Simulation summary

HSE06 hybrid DFT predicts that F6 Sn1 Tl1 V1 [P1, no. 1] has a maximum magnitude of the atomic-sphere moment μ(V) of 1.49 μ_B.
r2SCAN+rVV10 gives C12H12CdI2N6 [P-1] a C11 of 22.9 GPa, a C12 of 11.3 GPa, a C13 of 9.2 GPa, a C22 of 25.1 GPa, a C23 of 15.2 GPa and a C33 of 46.1 GPa.